Formula, Case, Method, Remark, "QTAIM charge of O in the presence of the core hole, including the hole's charge [e]"
(0001)-oriented hexagonal La2O3 with a hydroxylated surface carrying 10.0 OH sites per nm², "surface O atom (bonded to H and 2 La, and to Si of the adsorbate; donating an H bond to Cl; 0.3 Å above the adsorbate-free surface's top heavy atom; one of 2 alike) beside reacted SiH2Cl2 (split into SiH2 (on O) and 2 × Cl (on La)), θ = 0.83 nm⁻²", r2SCAN on r2SCAN+rVV10 geometries, "one of several forms of this termination; the surface is metastable, as it has a lower form; other products may be lower; a little less sure, as it converged slowly", -0.90